Task: estimate the r2SCAN meta-GGA result for a dilute Mn solute in Nb3VS6 in P6322 (remark: it replaces V; with a chemical potential of -2.85 eV for the replaced atom).
Answer: solution energy relative to the elemental solute -2.04 eV

Q: What does r2SCAN meta-GGA give for a dilute Cu dopant in CaNi4Sn2 in No. 140 (remark: it replaces Ni; with a chemical potential of -0.07 eV for the replaced atom)?
A: The solution energy relative to the elemental solute is 0.07 eV.

Q: What does r2SCAN meta-GGA give for a dilute Ni dopant in L12 FePt3 in No. 221 (remark: it replaces Pt; with a chemical potential of -0.27 eV for the replaced atom)?
A: The solution energy relative to the elemental solute is -0.14 eV.

Task: estimate the r2SCAN meta-GGA result for a dilute Si dopant in Y3Rh in No. 62 (remark: it replaces Rh; with a chemical potential of -2.08 eV for the replaced atom).
Answer: solution energy relative to the elemental solute -1.73 eV

Task: estimate the r2SCAN meta-GGA result for a dilute Ti solute in C40 TaSi2 in P6222 (remark: it replaces Ta; with a chemical potential of -1.38 eV for the replaced atom).
Answer: solution energy relative to the elemental solute -1.72 eV

Q: What does r2SCAN meta-GGA give for a dilute Ag dopant in C54 titanium digermanide (remark: it replaces Ge; with a chemical potential of 0.0 eV for the replaced atom)?
A: The solution energy relative to the elemental solute is 1.31 eV.

Task: estimate the r2SCAN meta-GGA result for a dilute Ta dopant in ordered TiGe0.25Si0.75 in No. 11 (remark: it replaces Ti; with a chemical potential of -1.33 eV for the replaced atom).
Answer: solution energy relative to the elemental solute -0.82 eV

Q: What does r2SCAN meta-GGA give for dilute B replacing C in Y4C5 in No. 55 (remark: with a chemical potential of -0.58 eV for the replaced atom)?
A: The solution energy relative to the elemental solute is -0.54 eV.

Task: estimate the r2SCAN meta-GGA result for a dilute La dopant in Ti3SiN2 in No. 194 (remark: it replaces Ti; with a chemical potential of -1.54 eV for the replaced atom).
Answer: solution energy relative to the elemental solute 1.96 eV

Task: estimate the r2SCAN meta-GGA result for a dilute Ca dopant in CrNb4S8 in No. 194 (remark: it replaces Cr; with a chemical potential of -2.48 eV for the replaced atom).
Answer: solution energy relative to the elemental solute -3.59 eV

Task: estimate the r2SCAN meta-GGA result for a dilute Si dopant in TiPt8 in No. 139 (remark: it replaces Ti; with a chemical potential of -4.39 eV for the replaced atom).
Answer: solution energy relative to the elemental solute -1.40 eV

Q: What does r2SCAN meta-GGA give for a dilute Mn dopant in Cu3AsS4 in No. 215 (remark: it replaces As; with a chemical potential of -0.7 eV for the replaced atom)?
A: The solution energy relative to the elemental solute is -2.52 eV.

Task: estimate the r2SCAN meta-GGA result for a dilute Pd dopant in rutile-type iridium(IV) oxide (remark: it replaces Ir; with a chemical potential of -0.65 eV for the replaced atom).
Answer: solution energy relative to the elemental solute 0.86 eV

Task: estimate the r2SCAN meta-GGA result for a dilute As dopant in hexagonal Laves phase TaCr2 (remark: it replaces Cr; with a chemical potential of 0.0 eV for the replaced atom).
Answer: solution energy relative to the elemental solute -1.37 eV

Q: What does r2SCAN meta-GGA give for a dilute Cu dopant in SrCo2Al9 in No. 191 (remark: it replaces Co; with a chemical potential of -1.75 eV for the replaced atom)?
A: The solution energy relative to the elemental solute is -0.35 eV.

Q: What does r2SCAN meta-GGA give for a dilute Mg dopant in alpha-moly disilicide in No. 139 (remark: it replaces Si; with a chemical potential of -0.55 eV for the replaced atom)?
A: The solution energy relative to the elemental solute is 0.94 eV.

Task: estimate the r2SCAN meta-GGA result for a dilute Al dopant in Mn6Ge2B in No. 189 (remark: it replaces Ge; with a chemical potential of -0.48 eV for the replaced atom).
Answer: solution energy relative to the elemental solute -0.12 eV

Task: estimate the r2SCAN meta-GGA result for a dilute As dopant in alpha-molybdenum digermanide (remark: it replaces Ge; with a chemical potential of -0.14 eV for the replaced atom).
Answer: solution energy relative to the elemental solute -0.20 eV

Q: What does r2SCAN meta-GGA give for a dilute Mo solute in Sc3PtSi3 in Pnma (remark: it replaces Sc; with a chemical potential of -1.75 eV for the replaced atom)?
A: The solution energy relative to the elemental solute is -0.18 eV.

Task: estimate the r2SCAN meta-GGA result for dilute O replacing N in rock-salt zirconium(III) nitride in No. 225 (remark: with a chemical potential of -3.43 eV for the replaced atom).
Answer: solution energy relative to the elemental solute -4.90 eV

Task: estimate the r2SCAN meta-GGA result for a dilute Cu dopant in TaW in No. 227 (remark: it replaces Ta; with a chemical potential of -0.03 eV for the replaced atom).
Answer: solution energy relative to the elemental solute 1.24 eV

Q: What does r2SCAN meta-GGA give for a dilute Au solute in hcp Ru in P63/mmc (remark: it replaces Ru)?
A: The solution energy relative to the elemental solute is 1.36 eV, the dissolution energy at saturation is 1.36 eV, the ΔV on adding the solute is 3.4 Å³ per solute atom and the E_bind of the solute with its most strongly bound neighboring vacancy is 0.43 eV.

Task: estimate the r2SCAN meta-GGA result for a dilute Ag dopant in fcc elemental rhodium (remark: it replaces Rh).
Answer: solution energy relative to the elemental solute 1.09 eV, dissolution energy at saturation 1.09 eV, ΔV on adding the solute 3.1 Å³ per solute atom and E_bind of the solute with its most strongly bound neighboring vacancy 0.10 eV

Q: What does r2SCAN meta-GGA give for a dilute Si dopant in B82-Zr2Al (remark: it replaces Al; with a chemical potential of -1.16 eV for the replaced atom)?
A: The solution energy relative to the elemental solute is -1.88 eV.

Task: estimate the r2SCAN meta-GGA result for a dilute Mo dopant in MnAuSb in No. 216 (remark: it replaces Au; with a chemical potential of -0.23 eV for the replaced atom).
Answer: solution energy relative to the elemental solute 1.22 eV

Q: What does r2SCAN meta-GGA give for a dilute Pt dopant in Cr6CN2 in No. 162 (remark: it replaces Cr; with a chemical potential of 0.0 eV for the replaced atom)?
A: The solution energy relative to the elemental solute is 1.32 eV.

Task: estimate the r2SCAN meta-GGA result for a dilute In dopant in molybdenum hemicarbide in No. 162 (remark: it replaces Mo; with a chemical potential of -0.02 eV for the replaced atom).
Answer: solution energy relative to the elemental solute 2.30 eV

Task: estimate the r2SCAN meta-GGA result for dilute O replacing S in copper germanium sulphide in No. 44 (remark: with a chemical potential of -0.6 eV for the replaced atom).
Answer: solution energy relative to the elemental solute -1.41 eV

Task: estimate the r2SCAN meta-GGA result for a dilute Ba solute on Y's site in YB4 in P4/mbm (remark: with a chemical potential of -3.23 eV for the replaced atom).
Answer: solution energy relative to the elemental solute -0.23 eV

Q: What does r2SCAN meta-GGA give for a dilute Sr dopant in fcc platinum (remark: it replaces Pt)?
A: The solution energy relative to the elemental solute is -0.35 eV, the dissolution energy at saturation is 3.25 eV, the ΔV on adding the solute is 10.4 Å³ per solute atom and the E_bind of the solute with its most strongly bound neighboring vacancy is 0.49 eV.

Q: What does r2SCAN meta-GGA give for a dilute W solute in ScNiSn in P-62m (remark: it replaces Sc; with a chemical potential of -1.41 eV for the replaced atom)?
A: The solution energy relative to the elemental solute is 1.61 eV.

Task: estimate the r2SCAN meta-GGA result for dilute B replacing Ge in TiFe6Ge6 in No. 191 (remark: with a chemical potential of 0.0 eV for the replaced atom).
Answer: solution energy relative to the elemental solute 1.09 eV